{"compound": "amorphous InGaZnO4", "system": "O atom (bonded to 1 In, 1 Ga and 2 Zn; 3.48 Å from the defect) at interstitial H (charge +1; as a hydroxyl; nearest metals Ga at 2.4 Å, In at 2.5 Å, In at 2.7 Å, In at 2.9 Å and In at 3.0 Å)", "method": "r²SCAN", "remark": "not checked against measurements; a learned potential made the glass; without the cell's charged background, about 0.2 eV higher per unit of positive charge; with the core hole its sign may differ", "O 1s BE shift (initial state only) vs. mean O BE of the defect-free film [eV]": 0.32, "initial-state O 1s core-level binding energy shift relative to the same atom in the defect-free structure [eV]": 0.10}